| Formula | Space group | System | Functional | Remark | Result |
|---|---|---|---|---|---|
| amorphous In-Ga-Zn-O (In:Ga:Zn = 2:1:1) | - | O atom (bonded to 3 In and 1 Zn; 3.37 Å from the defect) at an O vacancy (charge +2; the missing O was bonded to 1 In and 2 Ga; nearest metals Ga at 2.3 Å, In at 2.5 Å, Ga at 2.6 Å, In at 3.1 Å and In at 3.6 Å) | r²SCAN | such values missed their lab check; a learned potential made the glass | ¹⁷O quadrupole coupling constant (C_Q) -3.53 MHz; electric field gradient asymmetry parameter 0.61 |
| β-Si3N4(0001) with 6.0 × 10¹⁴ cm⁻² OH and 6.0 × 10¹⁴ cm⁻² NH | - | reaction O-H* + Hf(MeCp)2Me(OMe) → O-Hf(MeCp)2Me* + MeOH (Hf(MeCp)2Me(OMe) = methoxo(methyl)bis(methylcyclopentadienyl)hafnium), surface cell area 1.50 nm² | HSE06-D3(BJ)//r²SCAN+rVV10 | r2SCAN+rVV10 missed its lab check on barriers; the slab has a lower form | activation barrier from the adsorbed state 0.78 eV; TS energy relative to separated reactants -0.40 eV |
| rutile tin dioxide | P42/mnm | F-vacancy pair (F_O–V_Sn), charge -2, spin 1/2, about C1 symmetry, nucleus: Sn with 6 O at 1.97 to 2.10 Å, 5.05 Å from the atom with the most spin | r²SCAN on HSE06 geometries | the isotropic part lacks core polarization | a_iso(¹¹⁹Sn) 26.1 MHz; A_dip(¹¹⁹Sn) (A∥ = A_iso + 2A_dip) -1.12 MHz |
| α-cristobalite SiO2(101) with 4.9 single silanols per nm² | - | C atom (in a molecule with no bond to the surface; bonded to 2 H, N and C; one of 4 alike) of intact adsorbed SiH2(NEt2)2, coverage 0.61 per nm² | HSE06 ΔSCF on r²SCAN+rVV10 geometries | not checked against measurements | core-level C 1s binding-energy shift (relative to C bonded to 2 H, N and C in gaseous SiH2(NEt2)2) 0.46 eV |
| the aqueous oxidation of the Si-As bond of SiH2(OH)-AsH2 (a cluster model of arsenic-doped silicon) by H2O2 | - | 3 further explicit waters, etchant at 1 mol/L, an alternative to the lowest path found, multistep oxidation | PBE0-D3(BJ)/SMD//B3LYP-D4 | this method missed its lab check | free energy of activation ΔG_act (25 °C, max. rise from reactants or any prior minimum) 98.9 kJ mol⁻¹ |
| aqueous [Cd(NH2OH)(OH)(H2O)4]⁺ | - | octahedral, singlet, ligand bound by 1 amine N, protonated at O on N; ligand, in any protonation state: hydroxylamine | B3LYP-D4/C-PCM with 12 explicit outer waters | - | mean length of the Cd–N bonds to the ligand's amine donors 2.384 angstrom; mean Cd–O(hydroxo) distance 2.274 angstrom; average Cd–Ow bond distance 2.380 angstrom; hydrogen-bond number NHB (donor: solute, acceptor: outer waters) 8; number of H-bonds accepted from outer-shell waters 7 |
| BN | F-43m | Cl on N's site, charge +1, 1 unpaired electron, no free-carrier scattering, 1e20 defects/cm³ | HSE06 (partly with r²SCAN force constants) + T-matrix and Boltzmann transport | the same calculation in r2SCAN missed its lab check on dopants that give free carriers; leaves out scattering by the defect's spin or reorientation | lattice thermal conductivity κL at room temperature in the mass-only approximation for defect scattering 539 W/(m·K) |
| amorphous Ga-Zn oxide (Ga:Zn = 2:1) | - | Ga atom (with a share of the trapped electrons; neighbours O at 1.91, 2.02 and 2.04 Å; nearest metal Zn at 2.63 Å; 1.41 Å from the defect) at an O vacancy holding one H (charge -1; as H on metal; the missing O was bonded to 2 Ga and 1 Zn; nearest metals Ga at 1.4 Å, Zn at 1.5 Å, Ga at 2.1 Å, Zn at 3.1 Å and Ga at 3.3 Å) | LAK ΔSCF on r²SCAN geometries | not checked against measurements; a learned potential made the glass; metals trap two of the electrons, and in HSE06 such forms are almost never as stable as charge +1; without the cell's charged background, about 0.2 eV higher per unit of positive charge | Ga 2p core-level binding energy shift relative to the Ga average in the defect-free film -0.82 eV |
| P21/c monoclinic phase of ZrO2 with Sc dopants at 6.25% of cation sites and charge-neutralizing O vacancies at 1.56% of sites | - | in-plane lattice fixed to the polar phase's (001) plane at -3% biaxial strain, most stable orientation of this phase, one Zr30Sc2O63 special quasirandom structure | r²SCAN+rVV10 | not checked against measurements | relative energy with respect to the ferroelectric Pca2_1 film -24.2 meV per formula unit |
| aqueous cleavage of the Si-H bond of SiH(SiH3)2-H (a cluster model of silicon) by water (helped by F⁻) | - | 3 additional explicit H₂O, etchant at 1 mol L⁻¹, associative reaction path | r²SCAN-D4/SMD//B3LYP-D4 | this method missed its lab check; the change with temperature is unreliable | log10 of the pseudo-first-order Eyring rate constant per bond in s⁻¹ at 80 °C and 1 mol/L etchant -2.8 |
| acid–base equilibrium [In(NH2OH)(H2O)5]³⁺ ⇌ H⁺ + [In(NH2OH)(OH)(H2O)4]²⁺ in aqueous medium | - | ligand, in any protonation state: hydroxylamine | PBE0-D3(BJ)/SMD//B3LYP-D4 with no outer waters and a literature proton hydration energy | the same calculation in ωB97M-V/SMD missed its lab check; the method's mean absolute error on like measurements is 4.1 log units | pKa (25 °C) -0.3 |
| gas-phase EI fragmentation pathway SeH(CF3) + e⁻ → [SeH]⁺ + CF3 + 2e⁻ | - | - | ωB97M-V//ωB97X-D3(BJ) | not checked against measurements | thermochemical reaction threshold ΔE(0 K) 12.51 eV |
| first transition state in the aqueous cleavage of the Ge-Ge bond of GeF3-GeH3 (a cluster model of germanium) by HF | - | 3 further explicit waters, etchant at 1 mol/L, associative path; at this point: Ge-F forms and H transfer | ωB97M-V/SMD//B3LYP-D4 | - | WBI of the Ge–Ge bond to the leaving group 0.90; central Ge atomic charge (IAO) 1.46 e; net atomic charge of the leaving Ge from IAO population analysis 0.36 e; WBI of the forming Ge–F bond 0.16 |
| am-InGaZnO4 | - | In atom (bonded to 5 O; to 6 O without the defect; 2.73 Å from the defect) at an O vacancy holding two H (charge +2; as one H on metal and a hydroxyl; the missing O was bonded to 2 In and 1 Zn; nearest metals In at 2.0 Å, In at 2.3 Å, Zn at 2.7 Å, Ga at 3.4 Å and Ga at 3.6 Å) | LAK on r²SCAN geometries | such values missed their lab check, which had only other elements; a learned potential made the glass; the structure isn't a minimum in HSE06 | indium-115 quadrupolar coupling C_Q 117 MHz |
| amorphous In-Ga-Zn-O (In:Ga:Zn = 10:1:1) | - | O atom (bonded to 4 In; 3.26 Å from the defect) at an O vacancy (charge 0; the missing O was bonded to 4 In; nearest metals In at 1.9 Å, In at 2.1 Å, In at 2.3 Å, In at 2.3 Å and In at 3.4 Å) | LAK on r²SCAN geometries | such values missed their lab check; a learned potential made the glass | ¹⁷O quadrupole coupling constant (C_Q) 1.46 MHz |
| clean GaN(11-20) | - | reaction AlCH3(g) → AlCH3* (adsorption of a growth species), 1.14 nm² cell | HSE06-D3(BJ)//r²SCAN+rVV10 | not checked against measurements | adsorption energy (negative if bound) -3.08 eV |
| a-InGaO (In:Ga = 1:1) | - | O atom (bonded to 1 In and 2 Ga; to 2 In and 2 Ga without the defect; 2.83 Å from the defect) at an O vacancy (charge 0; the missing O was bonded to 2 In and 1 Ga; nearest metals Ga at 1.5 Å, In at 1.7 Å, In at 2.7 Å, Ga at 3.1 Å and Ga at 3.2 Å) | LAK on r²SCAN geometries | such values missed their lab check; a learned potential made the glass | ¹⁷O quadrupole coupling constant (C_Q) 4.16 MHz |
| A-type lanthanum oxide | - | migration of the Na interstitial, path: the lowest for long-range travel within one plane, charge +1 | HSE06 | not checked against measurements | migration energy 1.53 eV; migration volume (positive if pressure raises the barrier) 16.2 Å^3; strain derivative of the migration barrier for biaxial strain in the (001) plane (tensile positive) 96 meV/%; minimum strain derivative of the migration barrier over orientations, uniaxial stress along [100] (tensile strain positive) -17 meV/%; highest change in migration barrier per unit tensile strain over all orientations, uniaxial stress along [100] 33 meV/% |
| gas-phase EI fragmentation SnFI + e⁻ → [SnF]⁺ + I + 2e⁻ | - | - | PBE0-D3(BJ)//ωB97X-D3(BJ) | not checked against measurements | thermochemical reaction threshold ΔE(0 K) 10.13 eV |
| gas-phase reaction e + CdBr → Br⁺ + Cd + 2e | - | - | CCSD(T)//ωB97X-D3(BJ) | not checked against measurements | thermochemical reaction threshold ΔE(0 K) 13.05 eV |
| B2H6 adsorbed on bare Rh(111) | - | coverage 1.01 per nm², reacted: split into B2H5 (on Rh) and H (on Rh), 2 B-H bonds opened | RPBE | - | shortest B_ads–Rh_surf bond distance 2.17 angstrom |
| sublimation In2(C5H9O2)2(Et)4(s) → In2(C5H9O2)2(Et)4(g) (C5H9O2 has SMILES [O-]CC1CCCO1) | - | molecular crystal, space group P21/c, Z = 4 in the primitive cell, hypothetical structure based on the Al analogue | PBE0-D4//rev-vdW-DF2 | the same calculation in rev-vdW-DF2 missed its lab check on differences between like compounds | magnitude of the static lattice energy (vibrations neglected) 114.9 kJ mol⁻¹; ΔH_sub(298 K) estimated as ΔE_static − 2RT 109.9 kJ mol⁻¹; static sublimation energy (D4 dispersion term only) 126.9 kJ mol⁻¹ |
| titanium | P63/mmc | randomly placed interstitial B atoms, 3.1 defects per 100 lattice sites | r²SCAN on PBEsol geometries | - | electronic density of states at the Fermi energy, N(EF) 0.79 states/(eV atom) |
| a parallel bilayer of MoS2 sliding from AbA BcB to AbA CaC stacking | - | under a vertical pressure of 4 GPa, sites lettered from the bottom, anions in capitals | rev-vdW-DF2 | the same calculation in r2SCAN+rVV10 missed its lab check; sensitive to the choice of valence shells | Frenkel–Kontorova width of a shear-type domain wall 2.45 nm |
| hydroxylated ZrO2(-111) in the monoclinic phase, with 4.5 bridging OH/nm² | - | reaction MoO2Br2 → MoO2Br* + Br*, 1.33 nm² supercell, gas pressure 10 Pa | transition-state theory on HSE06-D3(BJ)//r²SCAN+rVV10 | r2SCAN+rVV10 missed its lab check on sticking probabilities; an approximate top, which may be no true saddle; an unconfirmed saddle; includes a rearrangement of the surface; the adsorbed molecule has a nearly broken bond; with estimated vibrations | log10 of the surface reaction rate constant relative to the adsorbed state, k in s⁻¹, T = 250 °C 11.9 |
| 4H-silicon carbide | - | Co atom occupying a Si lattice site (Co_Si), 2b site, CN = 4 (C), d_avg = 1.89 Å | r²SCAN | - | number of unpaired electrons per defect of charge +1 0.0; number of unpaired electrons per defect of charge 0 1; number of unpaired electrons per defect of charge -2 3; Co site-projected magnetic moment inside the PAW augmentation sphere, defect charge 0 0.83 μB; Co site-projected magnetic moment inside the PAW augmentation sphere, defect charge -2 2.19 μB |
| an isolated pair of neutral Co and Hf atoms | - | lowest electronic state found, relative to the separate atoms | scalar-relativistic PBE0 | not checked against measurements; lacks spin-orbit coupling, which matters here | interaction energy ΔE_int at 1.6 Å 1.721 eV; interaction energy ΔE_int at 1.8 Å -1.033 eV; interaction energy ΔE_int at 2 Å -1.362 eV |
| BH adsorbed on Ir(211) | - | supercell area of 1.09 nm² | rev-vdW-DF2 | - | average formation energy per adsorbate at a coverage of 0.9 nm⁻², relative to gas-phase BH3 and H2 -2.54 eV; average formation energy per adsorbate at a coverage of 5.5 nm⁻², relative to gas-phase BH3 and H2 -2.34 eV; average formation energy per adsorbate at a coverage of 9.1 nm⁻², relative to gas-phase BH3 and H2 -2.18 eV; average formation energy per adsorbate at a coverage of 11.0 nm⁻², relative to gas-phase BH3 and H2 -2.14 eV; average formation energy per adsorbate at a coverage of 16.4 nm⁻², relative to gas-phase BH3 and H2 -1.97 eV; average formation energy per adsorbate at a coverage of 18.3 nm⁻², relative to gas-phase BH3 and H2 -1.86 eV |
| gaseous SiPhF3 | - | name: trifluoro(phenyl)silane | ωB97M-V//ωB97X-D3(BJ) | not checked against measurements | vertical ionization potential 9.76 eV; adiabatic ionization potential 9.44 eV |
| (-111) facet of monoclinic HfO2 hydroxylated to 2.3 terminal and 2.3 bridging OH sites per nm² | - | band of the O-H stretch of hydrogen-bonded OH bonded to two Hf (one mode per cell) at the reacting site after the step O-H* + SiMe3(NMe2) → O-SiMe3* + HNMe2, 1.3 nm² surface cell | PBEsol | not checked against measurements; the product may have lower forms | out-of-plane IR intensity per cell 29 km/mol |
| interstitial O in a stack of amorphous HfO2 between Pt(111) electrodes | - | 1.7 Å from the electrode's outer plane at interface 1, 9.9×10¹³ per cm² | PBEsol | one site in one model; the defect moves or rebonds away from this site; includes a wider rearrangement of the stack; only its sign was checked against measurements | ΔΦB,n (> 0 when the effective work function increases) -0.07 eV |
| alpha-Al2O3 | R-3c | Sb on Al's site, charge +1, spin 1/2, about C3 symmetry, nucleus: Al with 6 O at 1.83 to 2.00 Å, 3.47 Å from the atom with the most spin, mean of 3 alike | HSE06 | this charge is never the stable one | e²qQ/h of ²⁷Al -3.38 MHz; asymmetry parameter η 0.80; spin density integrated over the atom's Voronoi cell 0.000 electrons |